AlNOZn (space group Pmc2₁, No. 26), holes; HSE06 with spin–orbit coupling; Seebeck coefficient at 600 K and a carrier concentration of 1e+18 cm⁻³: 693 μV/K; Seebeck coefficient at 600 K and a carrier concentration of 1e+19 cm⁻³: 494 μV/K; Seebeck coefficient at 600 K and a carrier concentration of 1e+20 cm⁻³: 297 μV/K; Seebeck coefficient at 600 K and a carrier concentration of 1e+21 cm⁻³: 115 μV/K